Simulation summary

Compound & Space group & System & Functional & Remark & Calculated band gap [eV] & experimental value \\
\hline
AlB5N6 & Cm & sheet, 1 layer & HSE06@PBE & - & 4.69 & - \\
tetragonal ordered Si2.5Ge1.5C & I-4m2, #119 & (100) surface, 3.6 Å thick film & LDA & doubtful: the gap is so narrow that the bands may be crossed or inverted & 0.10 & - \\
cubic boron nitride (BN) & F-43m, #216 & - & HSEsol & - & 5.70 & band gap 6.0 eV (cubic) \\
monoclinic Bi3SbTe6 & Cm, #8 & 2D sheet, 2-layer slab & HSE03 & - & 0.70 & - \\
rhombohedral WSTe & R3m, #160 & - & LDA & - & 0.44 & - \\
triclinic Hf3GeSi4O16 & P1, #1 & - & PBE0 & - & 7.13 & - \\
monoclinic ordered Mg0.5Zn0.5Cl2 & C2/m, #12 & 2D sheet, 1 monolayer & LDA & - & 4.33 & - \\
rhombohedral PtCoSi4 & R-3m, #166 & - & PBEsol & - & 0.00 & - \\
aluminum arsenide (AlAs) & - & - & HSE06 & - & 2.16 & band gap 2.17 eV (indirect, approximate) \\
RuCo & P-3m1 & - & PBE & - & 0.00 & - \\
W2MoSi6 & - & (001) film, about 10 Å thick ({100} on the underlying tetragonal axes) & PBE & - & 0.00 & - \\
cubic carbon (C) & Fd-3m, #227 & (110) surface, hydrogen-terminated film, 10.1 Å thick & HSE06@PBE & - & 2.83 & bulk C (diamond, Fd-3m): band gap 5.4 eV (0 K) \\